Simulation summary

r²SCAN+rVV10 gives P41212 TeO2(100) on Fm-3m BaO(100) an ideal work of separation (W$_{sep}$) of 0.89 J/m², a minimum interfacial distance of 1.96 Å and an interfacial dipole of 1.26 eV.

r²SCAN with HSE06 band edges predicts that amorphous Al$_{2}$O$_{3}$ with a crystalline ZrN metal gate, interfacial oxygen 2 nm⁻² (remark: a learned potential made the glass; doubtful) has a p-type Schottky barrier of 4.434 eV.

r²SCAN+rVV10 gives Pd(001)/LaAlO$_{3}$(10$\bar{1}$4) (remark: this method failed a lab check: a work of adhesion's change between two substrates) a separation work of 1.43 J/m², a work of adhesion W$_{ad}$ (at most 2γ_metal) of 1.43 J/m² and a contact angle of 108 deg.

dielectric-dependent PBE0 predicts that the amorphous AlN$_{0.27}$O$_{1.09}$–4H-SiC interface (remark: a learned potential made the glass) has a computed E$_{g}$,ins of 5.928 eV.

HSE06 hybrid DFT gives a Fd$\bar{3}$m Si(100)/Fd$\bar{3}$m Ge(100) junction, lattice match 2 a valence-band offset (Si minus Ge) of -0.80 eV. Measurements on the interface of Si with Ge find a valence band offset of 0.81 eV (Ge's edge is the higher, (001) face, pseudomorphic, Ge strained to cubic Si, in situ XPS).

r²SCAN with HSE06 band edges gives VB$_{2}$ on GaAs(001) (remark: this method failed its lab check) an n-type Schottky barrier of 0.73 eV and a p-type Schottky barrier of 0.49 eV.

r2SCAN meta-GGA gives (101)-oriented NiGe contact on (111)-oriented germanium, with silicon substituted for germanium at the interface (1.79×10¹⁴ per cm²) (remark: an idealized interface; this method failed its lab check) a ΔE vs. main interface site (Ge site, 3rd atomic layer of NiGe) of 0.00 eV and an energy for Ge-site substitution in the NiGe interior with respect to the main interfacial site of -0.08 eV.

r²SCAN+rVV10 gives Pm$\bar{3}$m BaMoO$_{3}$(100) deposited on P$\bar{6}$2m TaN(11$\bar{2}$0) a minimum interfacial distance of 2.01 Å.

r²SCAN+rVV10 predicts that P-6m2 NbN(10-10) on R-3m KNdS2(10-14) has a minimum interfacial distance of 2.34 Å and an interfacial dipole of 1.61 eV.

r²SCAN with HSE06 band edges predicts that Ni$_{5}$Ga$_{3}$ on GaN(10$\bar{1}$0) (remark: this method failed its lab check) has an n-type Schottky barrier of 1.32 eV and a p-type Schottky barrier of 1.83 eV.

r²SCAN+rVV10 with HSE06 band edges gives a Pnma LaYO$_{3}$(100)/R3m GeTe(11$\bar{2}$0) junction a valence-band offset (LaYO$_{3}$ minus GeTe) of -3.55 eV and a conduction-band offset (LaYO$_{3}$ minus GeTe) of 2.10 eV.

r²SCAN+rVV10 predicts that P4/nmm ZrSiS(001) deposited on Ama2 Sr$_{2}$SnS$_{4}$(100) (remark: this method failed a lab check: work of separation) has an ideal work of separation (W$_{sep}$) of 0.33 J/m².